Calculated properties

formula, system, theory, remark, result
aqueous cleavage of the Si-O bond of Si(CH3)3-OSi(OH)3 (a cluster model of a silylated oxide or low-k film) by water (helped by F⁻), "3 further explicit waters, etchant at 1 mol/L, direct path with no adduct", ωB97M-V/C-PCM//B3LYP-D4, this method missed its lab check; the change with temperature is unreliable, "log₁₀(k_TST/s⁻¹) per bond (80 °C, [etchant] = 1 M) -5.3"
MoSi2, "step along [1-11] on the (110) surface, C11b structure, unreconstructed, one layer high, from the vicinal (4 3 -1) surface with terraces 13.7 Å wide, second lowest-energy edge termination in PBEsol at midway chemical potentials, whose least coordinated atom is Si with 5 neighbours, with 1 more Si atom per period than the crystal and its terraces would have, mean over the Si atoms with 8 neighbours within 3.13 Å", PBEsol, -, z − z_bulk (z along the outward normal of the vicinal surface) -0.04 Å; average relative bond-length change Δd/d_bulk -0.3 %